Calculated properties

formula; symmetry; system; functional; result
TlInS; No. 63; -2.4% equibiaxial strain in (001), other strain components zero; GGA-PBEsol; lowest optical phonon at the zone centre (negative if imaginary) 31.15 cm⁻¹
NbWC; P4/nmm; -; HISS; computed band gap 0.00 eV
VCl2; C2/m; +1.5% shear strain between [010] and [001]; HSE06+D3(BJ); magnetic moment 0.00 μB per atom
LaZnAl; No. 44; -; N12; formation energy -0.47 eV per atom
YAlN2; No. 156; -; GGA-PBEsol; "elastic constant C13 113.5 GPa; elastic constant C33 205.5 GPa; elastic constant C44 35.02 GPa; Poisson's ratio (Hill average) 0.360; longitudinal speed of sound in a polycrystal 6.788 km/s; transverse speed of sound in a polycrystal 3.179 km/s"
PtZn3; No. 123; -; optB86b-vdW; computed band gap 0.00 eV
HfZrCO; No. 160; -; WC; density of states within about 0.2 eV of the Fermi level 0.126 states/eV per atom
ordered AlSb0.5As0.5; No. 115; 1/1 superlattice; PET-OMat-S (machine-learned potential); "mean lattice thermal conductivity at 300 K 37.78 W/(m K); lattice thermal conductivity across the c axis at 300 K 39.99 W/(m K); lattice thermal conductivity along the c axis at 300 K 33.36 W/(m K); mean lattice thermal conductivity at 300 K with a single isotope of each element 38.42 W/(m K)"